Computed values

isolated Ge adatom on the bare TiC(100) surface by transition-state theory on RPBE with r²SCAN+rVV10's prefactor (remark: the same calculation in r2SCAN+rVV10 missed its lab check on barriers; only a scale, as the barrier is under 3 kT) -> rate constant k_hop(250 °C) per path, easiest direction 1.1e+11 s⁻¹, rate constant k_hop(400 °C) per path, easiest direction 1.9e+11 s⁻¹